DFT results

According to DD-RSH-CAM, a N atom occupying a Se lattice site in antimonselite (diantimony triselenide) (on the 4c site with 3 Sb neighbours at a mean 2.87 Å) (remark: a further charge may be stable; this method missed its lab check) has a lowest stable charge of -1 e.
According to DFT-HSE06, Fe on Hf's site in HfZrO4 (P-1) (an ordered alloy) (remark: this method missed its lab check) has a lowest stable charge of -2 e.
According to DFT-HSE06, a Si atom occupying a S lattice site in Ge4SeS3 (P-1, No. 2) (an ordered alloy, on the 2i site with 3 Ge neighbours at a mean 2.44 Å) (remark: a further charge may be stable) has a lowest stable charge of -2 e.
According to DFT-HSE06, Pt in an interstitial position in MgZn7Se8 (F-43m, No. 216) (an ordered alloy) (remark: a lower state may be missing; this method missed its lab check) has a lowest stable charge of 0.00 e.
According to DFT-HSE06, an Ir atom occupying an Al lattice site in GaAl7N8 (Cm, No. 8) (an ordered alloy, on the 4b site with 4 N neighbours at a mean 1.89 Å) (remark: a charge may not be stable) has a lowest stable charge of -3 e.
At the r2SCAN with HSE06 band edges level, a Cr atom occupying a Zn lattice site in Zn4SeS3 (P-43m, No. 215) (an ordered alloy) (remark: this method missed its lab check) shows a lowest stable charge of -1 e.
According to r2SCAN with HSE06 band edges, As in an interstitial position in MgZn3Se4 (P-43m, No. 215) (an ordered alloy) (remark: a lower state may be missing; a further charge may be stable) has a lowest stable charge of -1 e.
According to DFT-HSE06, a Bi atom occupying a Zn lattice site in sphalerite (zinc monosulfide) (remark: a further charge may be stable) has a lowest stable charge of -1 e.
According to r2SCAN with HSE06 band edges, a Ni atom occupying an In lattice site in InAlP2 (P-4m2, No. 115) (remark: a further charge may be stable; this method missed its lab check) has a lowest stable charge of -2 e.
At the DD-RSH-CAM level, a Ce atom occupying an In lattice site in InAl7N8 (Cm, No. 8) (an ordered alloy) (remark: a further charge may be stable; not checked against measurements) shows a lowest stable charge of 0.00 e.
At the r2SCAN with HSE06 band edges level, a Mo atom occupying a Si lattice site in zirconium(IV) silicate (ZrSiO4) (I4_1/amd, No. 141) (remark: a charge may not be stable; the carriers may be the host's own) shows a lowest stable charge of -4 e.
At the r2SCAN with HSE06 band edges level, a Sr atom occupying a Ce lattice site in cubic ceric oxide (remark: a further charge may be stable) shows a lowest stable charge of -2 e.